First-principles data

interstitial N in the subsurface of Sc-terminated ScSi(010), axes c < a < b, the most weakly bound atom of an adsorbed layer of 10.3 N atoms/nm² (6 per cell), with the others left on the surface, most stable site up to 2.15 Å deep by RPBE on rescaled rev-vdW-DF2 geometries (remark: the same calculation in rev-vdW-DF2 missed its lab check on pure metals) → ΔE relative to on-surface N 0.28 eV
interstitial nitrogen beneath the stepped Ir(211) surface, least tightly bound of 7 adsorbed N per cell (9.6 per nm²), incorporated at its most favorable site 2.15 to 4.3 Å into the slab, with the others kept on the surface by rev-vdW-DF2 (remark: this method missed its lab check on pure metals; reference state: metastable, as a structure with two adatoms bonded lies lower) → ΔE relative to on-surface N 1.52 eV